Simulation summary

orthorhombic Ga4Cu3Zr2 (space group Cmce) was studied in DFT (r2SCAN), where its width of hyperbolic range equals 0.00 eV and its mean interband ε2 from 800 to 2500 nm equals 43.
SrRhPdP2 (space group I-4m2) was studied in DFT (r2SCAN), where its width of hyperbolic range equals 0.00 eV and its mean interband ε2 from 800 to 2500 nm equals 25.
monoclinic Mo4V (space group C2/m) was studied in DFT (r2SCAN), where its width of hyperbolic range equals 0.00 eV and its mean interband ε2 from 800 to 2500 nm equals 36.
monoclinic Bi2In (space group P2_1/m) was studied in r2SCAN+rVV10, where its width of hyperbolic range equals 0.00 eV and its mean interband ε2 from 800 to 2500 nm equals 47.
Within DFT (r2SCAN), tetragonal Au2Sc2Y (space group P4/mbm) is found to have a width of hyperbolic range of 0.00 eV and a mean interband ε2 from 800 to 2500 nm of 44.
orthorhombic PtNi4La (space group Cmmm) was studied in DFT (r2SCAN), where its width of hyperbolic range equals 0.00 eV and its mean interband ε2 from 800 to 2500 nm equals 40.
orthorhombic In5Pd6Zr (space group Immm) was studied in DFT (r2SCAN), where its width of hyperbolic range equals 0.00 eV and its mean interband ε2 from 800 to 2500 nm equals 47.
Within DFT (r2SCAN), tetragonal Nb2Ge (space group I4/mcm) is found to have a width of hyperbolic range of 0.00 eV and a mean interband ε2 from 800 to 2500 nm of 40.
tetragonal ZnNi6Ta (space group P4/mmm) was studied in DFT (r2SCAN), where its width of hyperbolic range equals 0.00 eV and its mean interband ε2 from 800 to 2500 nm equals 46.
La8AgZn2 (space group C2/m) was studied in DFT (r2SCAN), where its width of hyperbolic range equals 0.00 eV and its mean interband ε2 from 800 to 2500 nm equals 54.
delta3-MoN was studied in DFT (r2SCAN), where its width of hyperbolic range equals 0.00 eV and its mean interband ε2 from 800 to 2500 nm equals 56.
Within DFT (r2SCAN), orthorhombic Sn5GaIn6 (space group Immm) is found to have a width of hyperbolic range of 0.00 eV and a mean interband ε2 from 800 to 2500 nm of 114.
Mn3Al (space group Pmmm) was studied in DFT (r2SCAN), where its width of hyperbolic range equals 0.00 eV and its mean interband ε2 from 800 to 2500 nm equals 38.
Within DFT (r2SCAN), monoclinic Sn4Au2Pt (space group C2/m) is found to have a width of hyperbolic range of 0.00 eV and a mean interband ε2 from 800 to 2500 nm of 47.
PdCu2Zn2 (space group Immm) was studied in DFT (r2SCAN), where its width of hyperbolic range equals 0.00 eV and its mean interband ε2 from 800 to 2500 nm equals 23.
orthorhombic Ni5SrGe3 (space group Cmcm) was studied in DFT (r2SCAN), where its width of hyperbolic range equals 0.00 eV and its mean interband ε2 from 800 to 2500 nm equals 41.